DFT results

Calculations on Co2NiAl (Fm-3m) (under uniaxial strain of -1.6% in the [111] direction) with BEEF-vdW yield a volume per atom of 11 Å³/atom. Calculations on Cd3Be5S4Se4 (P3m1) with HSE yield an electron effective mass of 0.31 m₀. With MS0, we obtain for USb2O6 (P-3m1) a formation energy from the elements of -2.0 eV/atom. With GLLB-SC, we obtain for InS (Pnnm) an electron effective mass of 0.52 m₀. Experimentally, it has an electron mass of 0.4 m_e (orthorhombic). Calculations on TiCo5 (Cm) ((010) biaxial strain, ε∥ = +1.5%, ε⊥ = 0) with r²SCAN (remark: doubtful) yield a DOS within ~0.2 eV of EF of 0.942 states/eV per atom, a spin polarisation in the vicinity of the Fermi level of -45.29 % and a highest spin magnetic moment among all atomic sites of 1.708 μB. With DFT-LDA, we obtain for C7H5As (Pc) an electron effective mass of 2.25 m₀. With EV93, we obtain for Xe (P63/mmc) (at 3 GPa) an electron effective mass of 0.35 m₀. Calculations on NpCu4Al8 (I4/mmm) (+1.5% biaxial strain in the (001) plane) with GGA-PBEsol yield a volume per atom of 15 Å³/atom.